First-principles data

formula; space group; case; method; remark; hole effective mass mh* harmonically averaged over directions [m_e]
LiAgIn₂Sn₂Se₈; Imm2; -; DFT-r2SCAN; doubtful; 0.999
Mg₂LaZnP₃; P6₃/mmc; -; DFT-PBEsol; -; 0.252
CH₃Br; Cmc2₁; -; HSEsol; doubtful; 2.709
ScBiO₄; Cmmm; at 2 GPa; GLLB-SC; -; 2.055
CS₂ (carbon bisulfide); P4₂/mnm; -; r2SCAN-L; doubtful; 1.296
PbHfS₃; Pm-3m; -; DFT-HSE06; doubtful; 0.697
In₂PbS₅; P1; on the lattice of In2SnS5; AM05; -; 0.707
Pb₄CdS₅; Immm; -; DFT-r2SCAN; -; 0.322